DFT (PBEsol) gives hexagonal titanium diboride a formation energy of -1.12 eV/atom. Measurements on it find a formation enthalpy of -324.1 kJ/mol (hexagonal).

WC predicts that MnV3Zr2 (R-3m) has a formation energy of -0.12 eV/atom.

DFT (PBE) gives ordered Sn0.25Ge0.75 (R3m) a formation energy of 0.06 eV/atom.

r2SCAN meta-GGA gives aluminum orthotantalate (AlTaO4) (I-4m2) (remark: doubtful: it includes the strain energy of another functional's geometry) a formation energy of -3.11 eV/atom.

DFT (PBE) gives CuO2Zn (P-4m2) a formation energy of -0.86 eV/atom.

DFT (PBE) predicts that CoNiSi2Ti (I-4m2) has a formation energy of -0.59 eV/atom.

DFT (PBE) gives TaV2MoCN3 (P3m1) a formation energy of -0.68 eV/atom.

DFT-LDA gives 4H-zinc monosulfide a formation energy of -0.82 eV/atom. Experimentally, ZnS (F-43m) has a formation enthalpy of -1.0674 eV/atom (298 K, more stable of two crystalline forms).

DFT (PBE) gives PdPtCu6 (Fm-3m) a formation energy of -0.12 eV/atom.

r2SCAN meta-GGA gives ordered PbHf0.5Ti0.5O3 (P4mm) a formation energy of -2.65 eV/atom.

PET-OMAD-S (machine-learned potential) predicts that Cu2Ir (P-3m1) has a formation energy of 0.07 eV/atom.

r2SCAN meta-GGA gives Ni2GeSi (P21) a formation energy of -0.20 eV/atom.

DFT (PBE) gives BaSrZr2O6 (Pmm2) (remark: doubtful: it includes the strain energy of another functional's geometry) a formation energy of -3.26 eV/atom.

MS2 gives Ba3NNa (P6_3/mmc) (remark: doubtful: it includes the strain energy of another functional's geometry) a formation energy of -0.36 eV/atom.

DFT-LDA predicts that GeYSbSe4 (I-4m2) has a formation energy of -0.75 eV/atom.

DFT-LDA gives NbPtS2Se2 (P3m1) a formation energy of -0.72 eV/atom.